Simulation summary

Crystal; Case; Method; Remark; Result
the reaction cyclo[CCHCH(O)CHCH]* → cyclo[CCCHCH(O)CH]* + H* on Ir(100); -; optB88-vdW//rev-vdW-DF2; not checked against measurements; energy of reaction with all species adsorbed separately -0.04 eV
the reaction cyclo[C(CHCH3)CHCHCHCH]* + O* → cyclo[C(CHCH2)CHCHCHCH]* + OH* on Rh(100); -; r²SCAN+rVV10//rev-vdW-DF2; not checked against measurements; energy of reaction with all species adsorbed separately -0.39 eV
the reaction HfI4* + H* → HfI3* + HI* on Si-terminated HfSi(210) (axes b < c < a); -; rev-vdW-DF2; this method puts whole depositions too far uphill; energy of reaction with all species adsorbed separately 1.35 eV
the reaction CH2N(CH2)CH2CH2N* → CH2CH2N(CH2)CH2* + N* on Al-terminated Ni2Al3(10-11); -; r²SCAN+rVV10//rev-vdW-DF2; not checked against measurements; energy of reaction with all species adsorbed separately -0.85 eV
the reaction HI* → H* + I* on Si-terminated CoSi2(111) precovered with 7.2 I per nm²; 1.12 nm² cell; RPBE//rev-vdW-DF2; not checked against measurements; energy of reaction with all species adsorbed separately -0.37 eV
the reaction Si3H8* + Br* → SiH3SiH2SiH2* + HBr* on Si-terminated Mo3Si(110) precovered with 7.4 Br per nm²; 1.35 nm² cell; rev-vdW-DF2; "not checked against measurements; it may split as it lands"; energy of reaction with all species adsorbed separately 0.32 eV
dissociation of adsorbed SiH3N(CH3)2 into adsorbed SiH2N(CH3)2 and H on Ni/Si-terminated NiSi(010) (b < a < c setting); -; r²SCAN+rVV10//rev-vdW-DF2; not checked against measurements; energy of reaction with all species adsorbed separately -0.83 eV
the reaction N2H4* → 2 NH2* on Ru(10-15) precovered with 1.2 dmbd per nm²; 1.69 nm² cell, dmbd: 2,3-dimethylbutadiene; rev-vdW-DF2; not checked against measurements; energy of reaction with all species adsorbed separately -2.55 eV
dissociation of adsorbed SiOCH(CH3)2 into adsorbed CH3CH(CH3)O and adsorbed Si on the Si/Ti-terminated (0001) surface of Ti5Si3; -; RPBE//rev-vdW-DF2; "not checked against measurements; the program warned about an electronic state"; energy of reaction with all species adsorbed separately -0.91 eV
surface reaction SiN(C(CH3)(NCH3))(CH3)(ads) → Me-amd(ads) + Si(ads) on Co(0001); Me-amd: N,N'-dimethylacetamidinate; r²SCAN+rVV10//rev-vdW-DF2; not checked against measurements; energy of reaction with all species adsorbed separately 0.27 eV
clean Si(111)-(2×2) adatom reconstruction; "reaction PH2C(CH3)3(g) → PH2* + C(CH3)3* (dissociative adsorption; PH2 goes to the Si rest atom and C(CH3)3 to the Si adatom) at an adatom and the nearest rest atom (bare Si and bare Si), 1.54 nm² slab cell"; RPBE//r²SCAN+rVV10; not checked against measurements; energy of reaction, from isolated reactants to product -1.55 eV
SiH2Cl–H bond-breaking step SiH3Cl* → SiH2Cl* + H* on Si-terminated NbSi2(10-12) with 7.8 CH3O nm⁻² preadsorbed; simulation cell of 1.53 nm² in the surface plane; RPBE//rev-vdW-DF2; "not checked against measurements; the surface itself rearranges; an adsorbed state may be short-lived; it may split as it lands"; energy of reaction with all species adsorbed separately 1.02 eV
unterminated diamond(100) (2×1) with symmetric surface dimers; etch step NF3(g) → F (on 1 C) + NF2 (near the surface, with no covalent bond to it) (NF3 breaking its N-F bond), periodic slab with a lateral area of 1.01 nm²; rev-vdW-DF2//r²SCAN+rVV10; "not checked against measurements; a structure isn't fully relaxed; its electronic state is in doubt; r2SCAN+rVV10's magnetism here may be an artefact"; ΔE_rxn from isolated reactants to product -1.63 eV
otherwise H-covered Ge(110); reaction Cl* + H* → HCl(g) (recombinative desorption) at two top atoms that face each other across a trough (Ge-Cl and Sn-H), 1.36 nm² cell; RPBE//r²SCAN+rVV10; not checked against measurements; E_rxn to fully separated products 1.24 eV
amorphous ZrSiO4; reaction Si-O + NH3 → Si-NH2 + H-O of one molecule with one Si-O bond, lowest found in a search over such bonds; r²SCAN on r²SCAN+rVV10 geometries; "the same calculation in r2SCAN+rVV10 missed its lab check on reaction energies; a learned potential made the glass; the search is unsure in glasses with a metal"; energy of the product minus that of the free molecule plus the empty glass -0.76 eV
OH-terminated amorphous SiO2 (4.1 OH nm⁻²); "reaction O-H* + O-Ti(OEt)3* → (O)2Ti(OEt)2* + EtOH (later ligand exchange; following O-H* + Ti(OEt)4 → O-Ti(OEt)3* + EtOH; the grafted Ti is bonded to one O of the surface), periodic cell with a 1.45 nm² cross section"; HSE06-D3(BJ)//r²SCAN+rVV10 with a CCSD(T) cluster correction; "not checked against measurements; may be largely strain; one patch of a glass that a learned potential made"; "energy of the separated products relative to the initial state 1.16 eV; ΔE to the adsorbed products (before desorption) 0.10 eV; E_des of the gas-phase product 1.06 eV"
Ge(100)-(2×1), with one H on each dimer atom; "etch step (*Ge)2GeCl2 → the surface without it + GeCl2(g) (GeCl2 leaving; once the site has reacted with 1 HCl), 1.28 nm² cell"; r²SCAN+rVV10; this method missed its lab check on desorption; "energy change on reaction to the separated products 2.62 eV; desorption energy E_des of the volatile product 0.62 eV"
the reaction SiH4* → SiH3* + H* on Si-terminated tetragonal MoSi2(112) precovered with 2.4 (CH3)3CN per nm²; 1.65 nm² cell; optB88-vdW//rev-vdW-DF2; not checked against measurements; energy of reaction with all species adsorbed separately -0.76 eV
otherwise clean (10-10) surface of GaN subjected to +1.5% strain in the surface plane; reaction CH3* + H* → CH4(g) (recombinative desorption) at two bonded surface atoms (Ga-CH3 and N-H), 1.35 nm² slab cell; HSE06-D3(BJ)//r²SCAN+rVV10; not checked against measurements; "E_rxn to fully separated products 1.71 eV; ΔE(ads. products), pre-desorption reaction energy 1.42 eV; desorption energy of the gas-phase product 0.29 eV"
reaction Ti(N(CH3)2)Cl2* → TiCl2* + N(CH3)2* on Si-terminated C49-TiSi2(021) (axes a < c < b); -; rev-vdW-DF2; this method puts whole depositions too far uphill; energy of reaction with all species adsorbed separately -0.50 eV
(110)-oriented RuO2 with a clean surface; etch step CF4(g) → CF3 (on 1 Ru) + F (on 1 Ru), where the CF3 is held only through its F, with no bond from its C to the surface (CF4 breaking its C-F bond), lateral cell area of 1.18 nm²; RPBE//r²SCAN+rVV10; "not checked against measurements; a far lower form of the product probably exists; its electronic state is in doubt; r2SCAN+rVV10's magnetism here may be an artefact"; reaction energy referenced to the separated reactants 1.85 eV
adsorbed AlCl2I → adsorbed AlCl2 + adsorbed I on θ-CuAl2(101) with Al/Cu termination; -; RPBE//rev-vdW-DF2; this method puts whole depositions too far uphill; energy of reaction with all species adsorbed separately -0.16 eV
reaction ScCp2Cl* + Si* → ScCp2* + SiCl* on Sc/Si-terminated ScSi(010) (axes c < a < b); -; r²SCAN+rVV10//rev-vdW-DF2; "this method puts whole depositions too far uphill; a bond is so stretched that an adsorbate may be little more than its pieces"; energy of reaction with all species adsorbed separately 1.32 eV
reaction Ru(acac)(CO)* → Ru(CO)* + acac* on Al/Ru-terminated RuAl(110); acac: acetylacetonate; RPBE//rev-vdW-DF2; this method puts whole depositions too far uphill; energy of reaction with all species adsorbed separately 0.40 eV